With r2SCAN meta-GGA, we obtain for Pb5SSe3Te (space group R3m) an E_form of -0.64 eV per atom.
With r2SCAN+D3(BJ)-ATM, we obtain for tetragonal YAlV₂O₈ (space group I4̄) an E_form of -2.89 eV per atom.